Simulation summary

formula  space group  system  theory  remark  result
tetragonal Ca3GeSe4  #123  -  sX-LDA  -  theoretical smallest direct gap 1.258 eV
GeH3F  P21/c  -  SCAN  -  theoretical band gap 6.11 eV
tetragonal Cs3TaO4  #121  -  MACE-MPA-0 (machine-learned potential)  -  lowest optical phonon at the zone centre (negative if imaginary) 30.61 cm⁻¹
tetragonal Rh5Ni3  #119  -  r2SCAN  doubtful  volume 12.8 Å³ per atom
Sb2Ga2Se3Te3  P2/m  -  r²SCAN+rVV10  -  density of states within about 0.2 eV of the Fermi level 0.330 states/eV per atom
HgSnBi  I4mm  -  HSE06  doubtful: it includes the strain energy of another functional's geometry  formation energy 0.15 eV per atom
trigonal SrCaCu2As2  #164  +0.75% uniaxial strain parallel to [0001]  PBEsol  -  volume 20.5 Å³ per atom
hexagonal ruthenium monoboride (RuB)  #187  -1.6% uniaxial strain parallel to [11-20]  r2SCAN  -  mean transverse strain 0.359 %
rhombohedral SnC12Si  #160  -  r2SCAN  -  density of states within about 0.4 eV of the Fermi level 0.091 states/eV per atom
InAu2Sb  P-1  -  MACE-MPA-0 (machine-learned potential)  -  volume 22.8 Å³ per atom
trigonal Sc2GeTe  #156  P3m1-ordered, unlike-pair fraction 25%  HSE06  doubtful: it includes the strain energy of another functional's geometry  energy relative to the P63/mmc order 157.6 meV/atom
tetragonal HfNiC2  #129  -  rev-vdW-DF2  -  volume 10.0 Å³ per atom